Relaxed structures from a DFT study of P on Si's site next to P on Si's site in Si3N4 (P63/m)

They can include metastable forms and reference structures, such as a clean host or a free molecule. Learned potentials proposed many of the starting structures, and made any amorphous part.

A periodic cell (N96P2Si70, charge -2), relaxed in HSE06:
168
Lattice="0 -13.173 0 11.4082 -6.5865 0 -3.8027 6.5865 11.6245" pbc="T T T"
N 8.71 -15.486 0.716
Si 10.017 -14.361 0.721
N 5.113 -12.916 0.682
N 1.391 -11.204 0.731
N 8.974 -11.169 0.727
Si -0.2 -10.507 0.729
Si 7.367 -10.462 0.729
N 0.017 -8.79 0.725
N 4.818 -8.755 0.717
N 7.604 -8.749 0.704
Si 1.606 -8.124 0.726
Si 9.199 -8.111 0.728
Si 6.212 -7.727 0.713
N 1.395 -6.399 0.721
N 9.049 -6.39 0.74
N 5.1 -4.629 0.727
P 3.595 -3.868 0.721
N 3.663 -2.341 0.732
N 0.945 -2.134 0.723
Si 2.452 -1.208 0.722
P 6.676 -13.551 1.27
N 2.828 -4.466 2.121
N 10.401 -17.598 2.186
Si 7.844 -15.881 2.168
N 6.36 -15.021 2.223
N 2.386 -13.396 2.167
N 9.997 -13.39 2.173
Si 5.292 -12.071 2.188
Si 2.254 -11.667 2.177
Si 9.798 -11.659 2.173
N 3.832 -10.997 2.216
N 6.511 -10.777 2.197
Si 4.044 -9.302 2.183
N 2.454 -8.56 2.171
N 10.015 -8.568 2.195
N 6.18 -6.786 2.175
Si 1.372 -5.443 2.157
Si 8.992 -5.434 2.181
Si 5.994 -5.064 2.172
N -0.003 -4.396 2.175
N 7.589 -4.417 2.183
Si 0.198 -2.669 2.172
N 8.685 -15.413 3.643
Si 5.414 -14.659 3.614
Si 10.039 -14.344 3.627
N 1.383 -11.211 3.627
N 8.958 -11.2 3.627
Si -0.197 -10.502 3.633
Si 7.376 -10.454 3.634
N 0.022 -8.783 3.622
N 4.815 -8.739 3.644
Si 1.611 -8.108 3.614
Si 9.199 -8.093 3.644
Si 6.216 -7.729 3.635
N 1.415 -6.377 3.613
N 9.026 -6.371 3.64
N 5.182 -4.609 3.63
Si 3.604 -3.899 3.607
N 1.032 -2.189 3.623
N 3.821 -2.2 3.624
Si 2.443 -1.154 3.614
N 5.112 -12.961 3.71
N 7.612 -8.743 3.67
Si 5.16 -12.005 5.109
Si 2.209 -11.653 5.083
N 3.788 -10.957 5.124
N 6.576 -10.983 5.092
Si 4.01 -9.247 5.094
N 2.429 -8.541 5.071
N -1.415 -6.794 5.077
N 6.193 -6.782 5.091
Si 1.376 -5.427 5.066
Si 8.993 -5.424 5.09
Si -1.603 -5.067 5.075
Si 6.018 -5.059 5.087
N -0.009 -4.39 5.067
N 2.784 -4.407 5.057
N 7.608 -4.39 5.092
Si 0.219 -2.676 5.076
Si 7.823 -2.67 5.08
N -1.363 -1.961 5.09
N 6.24 -1.966 5.092
N 2.378 -0.209 5.081
N -1.008 2.173 5.092
N 8.625 -15.35 6.542
N 1.366 -11.21 6.538
N 8.98 -11.201 6.534
Si -0.21 -10.492 6.548
Si 7.391 -10.497 6.541
N -0.002 -8.778 6.52
N 4.822 -8.755 6.543
N 7.61 -8.778 6.547
Si 1.593 -8.098 6.526
Si 9.201 -8.104 6.541
Si -1.381 -7.741 6.537
Si 6.222 -7.741 6.542
N 1.4 -6.371 6.511
N 9.019 -6.378 6.542
N 5.173 -4.617 6.535
Si 3.589 -3.906 6.522
N 1.028 -2.185 6.532
N 3.808 -2.192 6.526
Si 5.401 -1.511 6.533
Si 2.426 -1.153 6.53
N 5.212 -12.959 6.564
N 2.423 -8.538 7.949
Si 5.181 -12.009 8.01
N 3.798 -10.973 8.007
N 6.596 -11.001 7.996
Si 3.997 -9.244 8.009
N -1.418 -6.794 7.988
N 6.208 -6.789 7.994
Si 1.386 -5.446 7.982
Si -1.588 -5.07 7.99
Si 6.009 -5.067 7.993
N 0.004 -4.394 7.973
N 2.783 -4.406 7.973
N 7.601 -4.391 7.99
Si 0.22 -2.682 7.987
Si 7.815 -2.674 7.994
N -1.362 -1.964 7.989
N 6.227 -1.976 7.99
N 2.397 -0.207 7.982
Si -2.423 1.16 7.995
Si 2.21 1.52 7.988
N -1.026 2.181 8.004
Si 7.404 -10.498 9.448
N -0.008 -8.788 9.417
N 4.89 -8.811 9.425
N 7.63 -8.78 9.447
Si -1.371 -7.75 9.449
Si 6.234 -7.756 9.444
N 1.415 -6.389 9.415
N -2.422 -4.62 9.44
N 5.172 -4.617 9.443
Si 3.581 -3.909 9.44
N 1.02 -2.171 9.437
N 3.792 -2.19 9.431
Si -2.195 -1.518 9.446
Si 5.385 -1.525 9.439
Si 2.416 -1.139 9.447
N -2.382 0.211 9.447
N 5.227 0.197 9.449
N 1.347 1.924 9.427
N -2.788 4.403 9.448
Si 1.626 -8.142 9.493
Si -0.197 2.687 9.456
N 2.452 -8.768 10.74
Si 5.205 -12.036 10.908
N 3.831 -11.028 10.919
N 6.618 -11.027 10.897
Si 3.986 -9.285 10.873
N -1.419 -6.809 10.897
N 6.195 -6.801 10.901
Si 1.361 -5.449 10.874
Si -1.589 -5.086 10.9
Si 6.001 -5.073 10.904
N -0.013 -4.386 10.866
N 2.771 -4.392 10.887
N 7.605 -4.397 10.895
Si 0.217 -2.683 10.894
Si 7.8 -2.669 10.901
N -1.36 -1.959 10.893
N 6.21 -1.985 10.889
N 2.374 -0.181 10.895
Si -2.427 1.144 10.908
Si 2.215 1.576 10.885
N -0.978 2.128 10.95

A periodic cell (N96P2Si70, charge +2), relaxed in HSE06:
168
Lattice="0 -13.173 0 11.4082 -6.5865 0 -3.8027 6.5865 11.6245" pbc="T T T"
N 8.617 -15.334 0.727
Si 5.42 -14.683 0.725
Si 10.031 -14.322 0.727
N 5.19 -12.984 0.725
N 1.351 -11.222 0.726
N 8.988 -11.193 0.727
Si -0.237 -10.496 0.727
Si 7.395 -10.497 0.725
N -0.004 -8.786 0.728
N 4.822 -8.782 0.725
N 7.601 -8.779 0.723
Si 1.593 -8.132 0.726
Si 9.188 -8.1 0.726
Si 6.214 -7.746 0.724
N 1.424 -6.395 0.725
N 8.999 -6.379 0.728
N 5.106 -4.55 0.724
P 3.58 -3.922 0.725
N 1.064 -2.153 0.726
N 3.737 -2.227 0.726
P 2.391 -1.18 0.726
N 2.399 -13.44 2.097
N 2.811 -4.386 2.104
N 10.37 -17.578 2.181
Si 7.818 -15.844 2.178
N 6.212 -15.159 2.174
N 10.017 -13.372 2.182
Si 5.191 -12.023 2.182
Si 9.816 -11.65 2.181
Si 2.205 -11.648 2.16
N 3.796 -11.001 2.172
N 6.589 -11.007 2.175
Si 4.015 -9.275 2.18
N 2.427 -8.578 2.177
N 10.045 -8.542 2.173
N 6.163 -6.779 2.166
Si 1.366 -5.449 2.162
Si 8.973 -5.432 2.18
Si 6.006 -5.06 2.197
N 0.016 -4.38 2.162
N 7.585 -4.387 2.162
Si 0.2 -2.67 2.201
N 8.619 -15.342 3.628
Si 5.404 -14.686 3.639
Si 10.032 -14.329 3.636
N 5.203 -12.97 3.631
N 1.363 -11.25 3.611
N 8.986 -11.195 3.633
Si -0.218 -10.504 3.631
Si 7.395 -10.497 3.632
N 0.006 -8.786 3.635
N 4.822 -8.772 3.628
N 7.602 -8.777 3.615
Si 1.598 -8.111 3.629
Si 9.193 -8.101 3.634
Si 6.217 -7.74 3.628
N 1.442 -6.371 3.615
N 9.004 -6.377 3.632
N 5.169 -4.619 3.634
Si 3.609 -3.902 3.638
N 1.025 -2.18 3.63
N 3.809 -2.196 3.599
Si 2.427 -1.178 3.637
Si 5.184 -12.015 5.088
Si 2.211 -11.657 5.077
N 3.799 -10.979 5.08
N 6.589 -11 5.083
Si 4.015 -9.263 5.086
N 2.427 -8.56 5.082
N -1.4 -6.793 5.09
N 6.192 -6.794 5.081
Si 1.38 -5.43 5.08
Si 8.984 -5.432 5.089
Si -1.593 -5.068 5.09
Si 6.016 -5.072 5.094
N 0.001 -4.391 5.075
N 2.781 -4.401 5.066
N 7.603 -4.389 5.082
Si 0.205 -2.676 5.093
Si 7.818 -2.673 5.085
N -1.373 -1.965 5.082
N 6.229 -1.971 5.085
N 2.4 -0.212 5.064
N -1.022 2.178 5.088
N 8.625 -15.346 6.539
N 5.207 -12.966 6.539
N 1.37 -11.212 6.529
N 8.98 -11.21 6.546
Si -0.212 -10.497 6.539
Si 7.395 -10.5 6.54
N 4.822 -8.763 6.539
N 7.607 -8.784 6.533
Si 1.594 -8.106 6.534
Si 9.196 -8.106 6.54
Si -1.377 -7.742 6.543
Si 6.226 -7.744 6.537
N 1.414 -6.379 6.53
N 9.017 -6.378 6.545
N 5.175 -4.618 6.539
Si 3.593 -3.911 6.535
N 1.02 -2.177 6.536
N 3.804 -2.196 6.528
Si 5.395 -1.516 6.54
Si 2.423 -1.158 6.534
N 0.002 -8.783 6.553
Si 5.182 -12.017 7.992
N 3.799 -10.976 7.998
N 6.586 -10.998 7.994
Si 4.016 -9.261 7.991
N 2.426 -8.559 7.991
N -1.399 -6.798 8.013
N 6.203 -6.793 7.993
Si 1.381 -5.429 7.985
Si -1.591 -5.07 7.998
Si 6.011 -5.07 7.993
N -0.002 -4.392 7.994
N 2.785 -4.41 7.988
N 7.605 -4.391 8.001
Si 0.211 -2.676 7.991
Si 7.811 -2.676 7.983
N -1.374 -1.972 7.993
N 6.231 -1.965 7.996
N 2.388 -0.207 7.988
Si -2.423 1.156 7.995
Si 2.214 1.516 7.977
N -1.023 2.186 8.009
Si 7.389 -10.504 9.448
N 4.816 -8.756 9.45
N 7.612 -8.786 9.447
Si 1.601 -8.101 9.436
Si -1.376 -7.765 9.44
Si 6.229 -7.743 9.444
N 1.402 -6.384 9.442
N 5.182 -4.608 9.448
Si 3.592 -3.91 9.443
N 1.019 -2.185 9.447
Si -2.205 -1.525 9.447
Si 5.39 -1.513 9.444
Si 2.414 -1.153 9.444
N 5.199 0.209 9.448
N 1.366 1.966 9.438
Si -0.195 2.684 9.437
N -2.778 4.407 9.447
N 0.006 -8.783 9.479
N -2.438 -4.662 9.465
N 3.799 -2.19 9.454
N -2.361 0.216 9.461
Si 5.17 -12.019 10.9
N 3.782 -10.973 10.916
N 6.567 -10.992 10.899
Si 4.016 -9.258 10.899
N 2.409 -8.573 10.902
N 6.214 -6.786 10.898
Si 1.388 -5.436 10.892
Si -1.598 -5.061 10.917
Si 6.012 -5.064 10.898
N -0.006 -4.414 10.902
N 2.786 -4.42 10.899
N 7.621 -4.38 10.915
Si 0.212 -2.689 10.896
Si 7.806 -2.67 10.876
N -1.376 -1.991 10.899
N 6.242 -1.956 10.904
N 2.36 -0.192 10.906
Si -2.437 1.138 10.913
Si 2.203 1.527 10.876
N -1.403 -6.853 10.98
N -0.992 2.201 10.971

A periodic cell (N96P2Si70, charge +2), relaxed in HSE06:
168
Lattice="0 -13.173 0 11.4082 -6.5865 0 -3.8027 6.5865 11.6245" pbc="T T T"
N 8.62 -15.358 0.736
Si 5.389 -14.704 0.734
Si 10.027 -14.337 0.73
N 5.226 -12.975 0.723
N 1.379 -11.206 0.723
N 8.987 -11.196 0.722
Si -0.206 -10.506 0.724
Si 7.396 -10.508 0.73
N -0.001 -8.791 0.714
N 4.82 -8.766 0.729
N 7.597 -8.789 0.701
Si 1.593 -8.113 0.721
Si 9.17 -8.11 0.719
Si 6.213 -7.745 0.731
N 1.405 -6.386 0.724
N 9.02 -6.393 0.722
N 5.178 -4.62 0.725
Si 3.589 -3.916 0.725
N 0.985 -2.153 0.699
N 3.793 -2.199 0.735
Si 2.416 -1.152 0.717
N 10.389 -17.59 2.176
Si 7.812 -15.855 2.189
N 6.219 -15.16 2.206
N 2.394 -13.383 2.174
N 9.993 -13.384 2.18
Si 5.186 -12.023 2.17
Si 2.211 -11.656 2.177
Si 9.819 -11.658 2.18
N 3.806 -10.986 2.186
N 6.591 -11.008 2.18
Si 4.009 -9.267 2.182
N 2.424 -8.564 2.178
N 10.024 -8.568 2.151
N 6.197 -6.798 2.181
Si 1.381 -5.44 2.18
Si 8.989 -5.436 2.185
Si 6.014 -5.073 2.179
N 0.002 -4.395 2.172
N 2.782 -4.412 2.179
N 7.607 -4.399 2.177
Si 0.205 -2.682 2.164
Si 5.367 -14.697 3.638
Si 10.022 -14.325 3.637
N 5.219 -12.981 3.633
N 1.374 -11.207 3.632
N 8.987 -11.204 3.633
Si -0.212 -10.5 3.63
Si 7.4 -10.51 3.633
N -0.009 -8.784 3.63
N 4.823 -8.775 3.635
N 7.605 -8.793 3.63
Si 1.589 -8.113 3.632
Si 9.197 -8.116 3.625
Si 6.224 -7.752 3.633
N 1.419 -6.384 3.637
N 9.013 -6.389 3.631
N 5.182 -4.612 3.635
Si 3.591 -3.921 3.628
N 1.012 -2.174 3.616
Si 2.411 -1.156 3.622
N 8.591 -15.328 3.656
N 3.793 -2.202 3.659
Si 5.185 -12.019 5.06
Si 2.207 -11.65 5.082
N 3.81 -10.993 5.107
N 6.594 -11.028 5.093
Si 4.015 -9.265 5.089
N 2.426 -8.573 5.086
N -1.404 -6.789 5.088
N 6.197 -6.802 5.087
Si 1.387 -5.436 5.088
Si 8.986 -5.437 5.083
Si -1.583 -5.063 5.084
Si 6.014 -5.083 5.081
N 0.011 -4.392 5.087
N 2.789 -4.397 5.093
N 7.598 -4.387 5.09
Si 0.217 -2.679 5.075
Si 7.828 -2.684 5.109
N -1.366 -1.97 5.079
N 2.408 -0.206 5.08
N -1.027 2.18 5.084
N 6.191 -1.956 5.189
N 5.215 -13.036 6.54
N 1.371 -11.211 6.539
N 8.992 -11.201 6.539
Si -0.215 -10.498 6.536
Si 7.407 -10.509 6.538
N 0 -8.783 6.54
N 4.828 -8.777 6.542
N 7.61 -8.795 6.541
Si 1.598 -8.114 6.541
Si 9.203 -8.111 6.534
Si 6.23 -7.754 6.539
Si -1.365 -7.727 6.54
N 1.434 -6.383 6.543
N 9.004 -6.383 6.537
N 5.189 -4.614 6.54
Si 3.61 -3.933 6.535
N 1.051 -2.184 6.53
P 5.363 -1.504 6.542
Si 2.41 -1.13 6.531
N 8.609 -15.319 6.552
N 3.864 -2.164 6.555
Si 5.184 -12.024 7.99
N 3.815 -11 7.993
N 6.595 -11.044 7.99
Si 4.021 -9.266 7.995
N 2.431 -8.58 7.995
N -1.393 -6.783 7.99
N 6.198 -6.802 7.992
Si 1.393 -5.432 7.992
Si -1.577 -5.058 7.99
Si 6.015 -5.088 7.991
N 0.018 -4.388 7.991
N 2.795 -4.377 7.991
N 7.594 -4.38 7.989
Si 0.227 -2.676 7.987
Si 7.846 -2.686 7.99
N -1.354 -1.963 7.986
N 6.17 -1.924 7.99
N 2.419 -0.204 7.989
Si -2.423 1.151 7.99
Si 2.205 1.527 7.99
N -1.03 2.184 7.99
Si 7.407 -10.509 9.442
N 0 -8.783 9.446
N 4.828 -8.777 9.449
N 7.61 -8.795 9.434
Si 1.598 -8.115 9.449
Si 6.23 -7.754 9.447
Si -1.365 -7.727 9.44
N 1.435 -6.384 9.441
N -2.416 -4.615 9.441
N 5.189 -4.614 9.442
Si 3.61 -3.934 9.448
N 1.052 -2.185 9.444
N 3.864 -2.164 9.427
Si -2.205 -1.524 9.439
P 5.363 -1.504 9.439
Si 2.41 -1.13 9.448
N 5.214 0.137 9.44
N -2.405 0.204 9.441
N 1.371 1.962 9.443
Si -0.215 2.675 9.444
N -2.799 4.441 9.428
N 6.191 -1.954 10.792
Si 5.185 -12.019 10.921
N 3.81 -10.993 10.88
N 6.593 -11.026 10.887
Si 4.016 -9.266 10.903
N 2.426 -8.575 10.907
N -1.402 -6.789 10.893
N 6.194 -6.801 10.898
Si 1.388 -5.437 10.894
Si -1.583 -5.063 10.896
Si 6.014 -5.082 10.901
N 0.011 -4.394 10.895
N 2.791 -4.399 10.89
N 7.598 -4.386 10.887
Si 0.217 -2.679 10.899
Si 7.828 -2.683 10.87
N -1.365 -1.969 10.89
N 2.408 -0.206 10.899
Si -2.424 1.15 10.898
Si 2.208 1.522 10.899
N -1.028 2.181 10.895

A periodic cell (N96P2Si70, charge +1, net moment 1 μB), relaxed in HSE06:
168
Lattice="0 -13.173 0 11.4082 -6.5865 0 -3.8027 6.5865 11.6245" pbc="T T T"
N 8.665 -15.385 0.725
Si 10.055 -14.319 0.726
P 6.313 -14.172 0.724
N 5.223 -12.948 0.723
N 1.358 -11.219 0.727
N 8.983 -11.199 0.725
Si -0.22 -10.505 0.729
Si 7.398 -10.492 0.722
N 0.004 -8.791 0.728
N 4.819 -8.766 0.726
N 7.599 -8.779 0.722
Si 1.593 -8.118 0.729
Si 9.194 -8.113 0.723
Si 6.218 -7.744 0.724
N 1.389 -6.396 0.727
N 9.01 -6.386 0.726
N 5.115 -4.604 0.724
P 3.594 -3.866 0.725
N 3.714 -2.322 0.726
N 0.961 -2.14 0.725
Si 2.446 -1.219 0.726
N 6.335 -15.038 2.137
N 2.83 -4.449 2.116
N 10.37 -17.576 2.185
Si 7.896 -15.896 2.198
N 2.419 -13.393 2.165
N 9.997 -13.379 2.181
Si 5.165 -11.968 2.209
Si 2.196 -11.677 2.173
Si 9.822 -11.648 2.181
N 3.784 -10.972 2.163
N 6.589 -10.995 2.179
Si 4.007 -9.252 2.178
N 2.428 -8.553 2.182
N 10.015 -8.564 2.184
N 6.179 -6.788 2.172
Si 1.377 -5.442 2.166
Si 8.984 -5.447 2.183
Si 5.991 -5.071 2.178
N 0.01 -4.389 2.179
N 7.587 -4.404 2.168
Si 0.198 -2.664 2.174
N 8.663 -15.374 3.644
Si 5.388 -14.666 3.598
Si 10.048 -14.324 3.64
N 5.208 -12.95 3.623
N 1.368 -11.217 3.627
N 8.983 -11.202 3.633
Si -0.212 -10.499 3.639
Si 7.4 -10.493 3.637
N 0.012 -8.782 3.636
N 4.818 -8.764 3.63
N 7.598 -8.778 3.631
Si 1.6 -8.104 3.639
Si 9.191 -8.108 3.637
Si 6.218 -7.74 3.631
N 1.422 -6.376 3.624
N 9.01 -6.381 3.638
N 5.186 -4.597 3.625
Si 3.603 -3.902 3.612
N 1.026 -2.181 3.625
N 3.817 -2.193 3.605
Si 2.426 -1.154 3.619
N 6.238 -1.957 5.046
Si 5.185 -12.011 5.091
Si 2.209 -11.657 5.082
N 3.801 -10.977 5.08
N 6.589 -10.995 5.085
Si 4.013 -9.26 5.086
N 2.43 -8.555 5.097
N -1.402 -6.791 5.089
N 6.19 -6.787 5.08
Si 1.384 -5.428 5.078
Si 8.99 -5.43 5.093
Si -1.588 -5.064 5.089
Si 6.018 -5.062 5.084
N 0.003 -4.39 5.086
N 2.788 -4.406 5.058
N 7.608 -4.387 5.082
Si 0.214 -2.673 5.082
Si 7.823 -2.673 5.089
N -1.373 -1.968 5.086
N 2.399 -0.209 5.078
N -1.016 2.178 5.096
N 8.625 -15.344 6.54
N 5.215 -12.968 6.533
N 1.377 -11.201 6.539
N 8.982 -11.205 6.542
Si 7.398 -10.496 6.54
N 4.821 -8.759 6.536
N 7.607 -8.779 6.537
Si 9.2 -8.104 6.54
Si -1.376 -7.74 6.545
Si 6.226 -7.738 6.535
N 1.418 -6.379 6.534
N 9.019 -6.377 6.546
N 5.179 -4.611 6.531
Si 3.594 -3.907 6.522
N 1.023 -2.177 6.536
N 3.807 -2.193 6.522
Si 5.4 -1.52 6.518
Si 2.423 -1.154 6.533
Si -0.208 -10.496 6.551
N 0.005 -8.781 6.554
Si 1.597 -8.105 6.555
Si 5.188 -12.018 7.987
N 3.806 -10.976 7.991
N 6.589 -10.997 7.991
Si 4.02 -9.261 7.987
N 2.435 -8.544 8.027
N -1.4 -6.795 8
N 6.198 -6.788 7.988
Si 1.382 -5.424 7.978
Si -1.593 -5.071 7.997
Si 6.016 -5.061 7.986
N -0.001 -4.39 7.996
N 2.787 -4.408 7.978
N 7.608 -4.388 7.991
Si 0.212 -2.674 7.988
Si 7.819 -2.671 7.993
N -1.371 -1.967 7.992
N 6.231 -1.969 7.978
N 2.388 -0.203 7.99
Si -2.42 1.16 7.999
Si 2.216 1.521 7.987
N -1.015 2.182 8.016
Si 7.395 -10.498 9.444
N 4.86 -8.788 9.432
N 7.618 -8.781 9.446
Si 6.245 -7.737 9.437
N 1.407 -6.364 9.447
N 5.179 -4.613 9.441
Si 3.596 -3.907 9.431
N 1.016 -2.179 9.446
N 3.795 -2.192 9.435
Si -2.202 -1.516 9.445
Si 5.388 -1.523 9.43
Si 2.415 -1.154 9.44
N 5.207 0.204 9.439
N 1.384 1.988 9.447
N -2.778 4.407 9.45
N 0.015 -8.78 9.472
Si 1.585 -8.079 9.475
Si -1.376 -7.741 9.458
N -2.434 -4.631 9.452
N -2.382 0.213 9.454
Si -0.199 2.684 9.463
Si 5.181 -12.034 10.895
N 3.784 -10.992 10.906
N 6.568 -10.99 10.896
Si 4.094 -9.31 10.877
N 2.533 -8.452 10.936
N -1.383 -6.807 10.913
N 6.194 -6.792 10.896
Si 1.363 -5.382 10.861
Si -1.606 -5.091 10.906
Si 6.019 -5.061 10.894
N -0.018 -4.386 10.913
N 2.787 -4.408 10.89
N 7.615 -4.389 10.897
Si 0.205 -2.666 10.898
Si 7.803 -2.664 10.9
N -1.374 -1.966 10.9
N 6.212 -1.978 10.885
N 2.376 -0.203 10.9
Si -2.426 1.145 10.912
Si 2.188 1.515 10.894
N -0.973 2.138 10.959

A periodic cell (N96P2Si70), relaxed in HSE06:
168
Lattice="0 -13.173 0 11.4082 -6.5865 0 -3.8027 6.5865 11.6245" pbc="T T T"
N 8.619 -15.337 0.721
Si 5.377 -14.678 0.678
Si 10.026 -14.324 0.724
N 5.2 -12.953 0.704
N 1.368 -11.201 0.723
N 8.974 -11.201 0.725
Si -0.218 -10.499 0.736
Si 7.392 -10.489 0.733
N -0.004 -8.782 0.73
N 4.811 -8.756 0.731
Si 1.586 -8.103 0.731
Si 6.207 -7.73 0.745
N 1.4 -6.376 0.728
N 5.162 -4.605 0.737
Si 3.578 -3.901 0.724
N 0.999 -2.17 0.721
N 3.788 -2.184 0.706
Si 2.4 -1.151 0.713
N 7.58 -8.772 0.782
Si 9.152 -8.071 0.844
N 8.968 -6.353 0.79
N 6.218 -15.128 2.115
N 10.385 -17.578 2.197
Si 7.805 -15.828 2.173
N 2.378 -13.372 2.168
N 10.002 -13.376 2.175
Si 5.168 -11.993 2.152
Si 9.812 -11.652 2.178
Si 2.202 -11.647 2.176
N 3.787 -10.962 2.167
N 6.584 -10.998 2.182
Si 4.004 -9.251 2.181
N 2.423 -8.546 2.185
N 6.181 -6.785 2.197
Si 1.372 -5.427 2.181
Si 8.968 -5.407 2.229
Si 6.002 -5.058 2.19
N -0.008 -4.384 2.184
N 2.772 -4.403 2.176
N 7.588 -4.369 2.205
Si 0.198 -2.666 2.185
N 10.025 -8.543 2.251
Si 5.351 -14.655 3.515
N 8.604 -15.329 3.625
Si 10.021 -14.327 3.629
N 5.171 -12.945 3.591
N 1.379 -11.2 3.639
N 8.978 -11.209 3.635
Si -0.211 -10.496 3.647
Si 7.393 -10.509 3.64
N -0.001 -8.78 3.64
N 4.83 -8.779 3.632
Si 1.592 -8.102 3.639
Si 6.228 -7.751 3.64
N 1.417 -6.375 3.636
N 5.164 -4.618 3.641
Si 3.584 -3.905 3.625
N 1.013 -2.168 3.637
N 3.784 -2.188 3.592
Si 2.408 -1.148 3.618
N 7.607 -8.792 3.665
Si 9.194 -8.099 3.691
N 8.995 -6.372 3.671
N 6.199 -1.887 4.938
Si 5.186 -12.05 5.073
Si 2.215 -11.657 5.089
N 3.815 -11 5.105
N 6.589 -11.037 5.095
Si 4.03 -9.279 5.087
N 2.453 -8.559 5.078
N -1.374 -6.781 5.073
N 6.21 -6.811 5.09
Si 1.39 -5.424 5.085
Si 8.975 -5.418 5.119
Si -1.582 -5.063 5.084
Si 6.005 -5.091 5.087
N 0.009 -4.385 5.092
N 2.779 -4.382 5.085
N 7.584 -4.377 5.104
Si 0.225 -2.672 5.097
Si 7.796 -2.653 5.097
N -1.364 -1.978 5.122
N 2.409 -0.208 5.081
N -1.011 2.168 5.098
P 5.445 -1.596 6.392
N 8.755 -15.394 6.475
N 5.237 -13.084 6.527
N 1.385 -11.22 6.546
N 8.988 -11.207 6.538
Si -0.198 -10.493 6.544
N 0.058 -8.781 6.539
N 4.836 -8.789 6.542
Si 1.637 -8.104 6.537
Si -1.317 -7.741 6.516
N 1.451 -6.372 6.54
N 5.143 -4.72 6.53
Si 3.621 -3.932 6.533
N 1.058 -2.176 6.546
N 3.88 -2.185 6.477
Si 2.455 -1.15 6.533
Si 7.393 -10.528 6.551
N 7.605 -8.809 6.561
Si 9.198 -8.126 6.564
Si 6.231 -7.753 6.55
N 9.025 -6.401 6.551
N 6.344 -2.358 7.344
Si 7.854 -2.742 7.874
Si 5.184 -12.105 8.026
N 6.587 -11.071 8
N 3.828 -11.024 7.991
Si 4.035 -9.296 7.995
N 2.452 -8.576 7.991
N -1.389 -6.792 7.973
N 6.203 -6.804 7.999
Si 1.403 -5.412 7.986
Si -1.579 -5.069 7.988
Si 6.038 -5.063 7.984
N 7.653 -4.453 8.012
N 0.014 -4.384 7.988
N 2.79 -4.351 7.996
Si 0.233 -2.669 8
N -1.361 -1.979 8.009
N 2.431 -0.224 8
Si -2.389 1.116 8.01
Si 2.22 1.504 7.998
N -1.002 2.164 7.995
N -0.02 -8.777 9.431
N 4.833 -8.783 9.446
N 7.604 -8.807 9.448
Si 1.582 -8.104 9.419
Si 6.231 -7.751 9.445
Si -1.423 -7.746 9.421
N 1.43 -6.373 9.426
N -2.427 -4.623 9.44
N 5.19 -4.606 9.437
N 1.38 1.969 9.445
Si -0.208 2.676 9.444
N -2.871 4.446 9.394
Si 7.386 -10.526 9.453
Si 3.618 -3.884 9.455
N 1.035 -2.167 9.456
Si -2.209 -1.543 9.461
Si 2.439 -1.143 9.48
N -2.374 0.182 9.468
N 5.139 0.184 9.537
N 3.833 -2.163 9.556
P 5.46 -1.528 9.568
N 3.783 -10.954 10.926
N 6.577 -11.014 10.914
Si 4.006 -9.245 10.896
N 2.419 -8.545 10.868
N -1.433 -6.796 10.881
N 6.198 -6.792 10.893
Si 1.388 -5.421 10.878
Si -1.594 -5.069 10.894
Si 6.011 -5.066 10.894
N 0 -4.391 10.887
N 2.791 -4.399 10.896
N 7.594 -4.375 10.897
Si 0.212 -2.675 10.902
Si 7.772 -2.649 10.885
N -1.377 -1.985 10.912
N 2.379 -0.187 10.922
Si -2.432 1.163 10.899
Si 2.199 1.534 10.913
N -1.026 2.183 10.894
Si 5.149 -12.002 10.958
N 6.191 -1.914 11.061
